Computed values

monoclinic ordered YSc1.5In0.5AlN4 (#6) was studied in PET-MAD-S 1.6 (machine-learned potential), where its cell volume per atom equals 12 A^3/atom. Within DFT (LDA), trigonal ordered ZnSe0.5Te0.5 (#156) is found to have a theoretical band gap of 0.4 eV. Measurements on ZnSe0.5Te0.5 (alloy, F-43m) find a band gap of 2.3 eV.